First-principles data

When CF3 adsorbed on bare Si(100), with buckled dimers (p(2×2)) (coverage 0.85 per nm², reacted: split into CF2 (on Si) and F (on Si), 1 C-F bond opened) is calculated with rev-vdW-DF2//r2SCAN+rVV10 (remark: the same calculation in r2SCAN+rVV10 missed its lab check; other products may be lower), the E$_{ads}$ for reactive adsorption from the gas phase (negative if exothermic) is -3.91 eV.